Calculated properties

We ran TM on C3 Pb5 Si4 (space group Pm) and found that its calculated Eg is 0.0 eV. We ran LAK on Cd5SSe3Te (space group I4mm) and found that its density of states N(E) averaged over approximately EF ± 0.2 eV is 0.063 states/eV per atom. We ran PET-OMAD-S+D3(BJ) (machine-learned potential) on Ga1 Sb4 Sc3 Se4 Te8 (space group Pm) and found that its Hill shear modulus is 24.45 GPa, its Young's modulus E in the Hill approximation is 62.48 GPa and its Hill-averaged Poisson ratio is 0.278. When the Ni-Au-Ag-Sn compound NiAuAgSn2 (space group P3m1) is calculated with DFT-PBEsol, the V/N is 19 A^3/atom.